Calculated properties

[r²SCAN+rVV10] antipolar orthorhombic (Pbca) Hf0.5Zr0.5O2, clamped to the polar phase's (101) plane at +2% biaxial strain, in its own lowest orientation, one quasi-random Hf16Zr16O64 cell: ECN(Hf) = 6.8, average bond length of Hf = 2.151 Å, ECN(Zr) = 6.8, average bond length of Zr = 2.163 Å, ECN(O) = 3.4, average bond length of O = 2.155 Å
[r²SCAN+rVV10] Ruddlesden-Popper-type Ba4Hf3O10, (001)-oriented film, -2% biaxial strain, Cmce (remark: not checked against measurements): effective co-ordination number of hafnium = 6, maximum displacement d_max of Hf from its ideal site = 0.02 Å, maximum displacement d_max of O from its ideal site = 0.18 Å
[r²SCAN+rVV10] La+Nb co-substituted HfO2 with the tetragonal P42/nmc structure (cation-site fractions: 6.25% La, 6.25% Nb), coherent with the (001) plane of the polar phase at 0% biaxial strain, in its own most stable orientation, one SQS supercell (Hf28La2Nb2O64) (remark: the tetragonal cell is distorted, and is tetragonal only on average): ECN(Hf) = 6.4, ECN(Nb) = 4.5, average bond length of Nb = 1.929 Å
[r²SCAN+rVV10] C-substituted t-phase HfO2 (space group P42/nmc), 3.12% of anion sites C, 3.12% of O sites vacant for charge compensation, no external stress, supercell composition Hf32C2O60 (remark: the tetragonal cell is distorted, and is tetragonal only on average): ECN(Hf) = 6.6, average bond length of Hf = 2.139 Å, ECN(O) = 3.4, average bond length of O = 2.138 Å, ECN(C) = 4.0, average bond length of C = 2.186 Å
[r²SCAN+rVV10] polar orthorhombic (Pca21) Hf0.5Zr0.5O2 with N on 3.12% of the anion sites and compensating vacancies on 1.56% of the O sites, (111) film at +2% biaxial strain, one quasi-random Hf16Zr16O61N2 cell: ECN(Hf) = 6.6, average bond length of Hf = 2.145 Å, ECN(Zr) = 6.5, average bond length of Zr = 2.152 Å, ECN(O) = 3.4, average bond length of O = 2.149 Å